Calculated properties

We ran r2SCAN on NdIr2Ge2 (space group P4/nmm) and found that its ΔEf is -0.85 eV per atom.